hydroxylated hexagonal La2O3(0001) surface with 10.0 OH/nm², reaction O-Zr(NMe2)3* + H2O → O-Zr(NMe2)2(OH)* + HNMe2 (co-reactant's ligand exchange; following O-H* + Zr(NMe2)4 → O-Zr(NMe2)3* + HNMe2; the grafted Zr is bonded to one O and two OH of the surface), 1.20 nm² supercell by r2SCAN+rVV10 -> ΔZPE_ads before reaction 0.08 eV, zero-point correction to ΔE_rxn, from the separated reactants to the separated products 0.08 eV
GaAs, As-vacancy pair (As_Ga–V_Ga), total magnetization (μB): 0 for q = -1, 1 for q = -2 by DD-r2SCAN (remark: such barriers missed their lab check, and real ones can be far lower) -> electron capture barrier Eb (classical, CCD, initial charge state q = -1) 0.00 eV, Marcus barrier for electron capture in charge state -1 0.00 eV, Marcus activation energy for hole capture by the defect in charge state -2 1.55 eV
polar orthorhombic (Pca21) Hf0.5Zr0.5O2 with Ca on 3.12% of the cation sites and Ta on 6.25% of the cation sites, stress-free, one quasi-random Zr15Hf14Ta2CaO64 cell by HSE06 (remark: not checked against measurements) -> bulk modulus (Voigt–Reuss–Hill average) 208 GPa, shear modulus (Voigt–Reuss–Hill average) 111 GPa
zinc-blende Si0.5Ge0.5, Zn-on-Si substitution, an ordered alloy, charge 0, spin 1, about C3v symmetry, nucleus: Si with 4 Ge at 2.39 to 2.41 Å, 4.68 Å from the atom with the most spin, mean of 3 alike by HSE06 (remark: probably depends on the cell's size) -> ∫(ρ↑ − ρ↓) dV over the atom's Voronoi cell 0.017 electrons, PAW-sphere p spin population of the atom 0.008 electrons
H2O adsorbed on Ru(0001) precovered with 1.3 cod per nm², 1.59 nm² cell, cod: 1,5-cyclooctadiene by RPBE//rev-vdW-DF2 (remark: the same calculation in rev-vdW-DF2 missed its lab check on clean surfaces; the clean surface's cell may differ in width) -> E_ads − E_ads(clean surface), positive if weaker 0.10 eV
breaking of the Si-N bond by F⁻(aq) in silicon nitride modeled as the cluster SiF3-N(SiH3)2, 2 additional explicit H₂O, etchant at 1 mol L⁻¹, associative reaction path by LC-ωPBE-D3(BJ)/SMD//B3LYP-D4 (remark: this method missed its lab check) -> Gibbs free energy of the first intermediate (adduct) relative to the separated reactants at 25 °C -39.3 kJ mol⁻¹, free energy of the second transition state (formation of the Si–O bond) relative to the isolated reactants at 25 °C -12.3 kJ mol⁻¹, Gibbs free energy of the second intermediate (adduct) relative to the separated reactants at 25 °C -22.3 kJ mol⁻¹, G_rel of the 3rd TS (2 H transfers, T = 25 °C, separated reactants as reference) 11.0 kJ mol⁻¹, Gibbs energy ΔG at 25 °C of the third intermediate (an adduct) referenced to infinitely separated reactants -44.8 kJ mol⁻¹, ΔG_TS4 relative to the sum of the isolated reactants (Si-N scission, T = 25 °C) -36.8 kJ mol⁻¹
N on O's site with added H near the interface of amorphous Al2O3 on ZnO(11-20), ZnO side of interface 1, d = 2.3 Å by HSE06 (remark: one site in one model; the passivant doesn't stay bonded at the defect; this method missed its lab check) -> Fermi level position above the ZnO VBM where the stable charge state changes between +3 and +2 0.69 eV, Fermi level position above the ZnO VBM where the stable charge state changes between +2 and +1 1.02 eV, Fermi level position above the ZnO VBM where the stable charge state changes between +1 and 0 1.10 eV
ferroelectric TaLiO3 in R3c, Ca-on-Li substitution, chemical potentials referenced to the elemental phases by r2SCAN with HSE06 band edges (remark: not checked against measurements) -> defect formation enthalpy with the Fermi energy at midgap -2.22 eV, equilibrium charge state for a mid-gap Fermi level 1 e
clean (111) surface of iridium, C atom (bonded to O and 3 C) of intact adsorbed tBuOH, areal coverage of 0.98 per square nanometer by r2SCAN on r2SCAN+rVV10 geometries -> Bader effective charge of carbon in the ground state 0.43 e, atoms-in-molecules (AIM) charge on C with the core vacancy present and its charge counted -0.63 e, change in adsorbate Bader electron population from the ground state to the core-hole state (overestimates electron transfer) 0.38
monoclinic ZrO2 in P21/c, Hf on Zr's site next to Ti on Zr's site, charge -2, spin 1, about C1 symmetry, nucleus: O with 3 Zr at 2.11 to 2.20 Å and 1 Ti at 2.26 Å, 2.26 Å from the atom with the most spin by HSE06 -> smallest-magnitude principal value of the ¹⁷O hyperfine tensor 0.29 MHz, ¹⁷O principal hyperfine coupling constant (middle by magnitude) 2.29 MHz, ¹⁷O HFC principal value Aii (greatest in magnitude) 3.47 MHz, core-polarization contribution to the ¹⁷O isotropic hyperfine coupling constant 0.36 MHz
beta-Ga2O3 in C2/m, Re-on-Ga substitution, charge +3, spin 1/2, on the Ga site with 6 O at a mean 2.00 Å, about Cs symmetry, nucleus: O with 1 Re at 1.88 Å and 2 Ga at 1.92 to 2.13 Å, 1.88 Å from the atom with the most spin, mean of 2 alike by r2SCAN on HSE06 geometries -> CQ(¹⁷O) -2.21 MHz, ∫(ρ↑ − ρ↓) dV over the atom's Voronoi cell 0.064 electrons
(111)-oriented bixbyite In2O3 with a clean surface, ligand transfer O* + NbF5 → O-NbF4* + F*, which hands F to a top In atom (originally bonded to 5 O), 1.78 nm² supercell by HSE06-D3(BJ)//r2SCAN+rVV10 (remark: not checked against measurements; a higher saddle may lie on the way; includes a rearrangement of the surface) -> barrier height for the reverse reaction 0.63 eV